First-principles data

Compound & Space group & Method & Atomic volume [Å3/atom] \\
\hline
Mn$_{2}$O$_{8}$Sr$_{3}$ & R$\bar{3}$m & DFT (r2SCAN) & 14 \\
Ca$_{4}$NPTe & Cmcm & PET-OMAD-S (machine-learned potential) & 23 \\
AgCuZn$_{4}$ & C2/m & DFT (LDA) & 13 \\
C$_{2}$HfW$_{2}$ & R$\bar{3}$m & DFT (r2SCAN) & 12 \\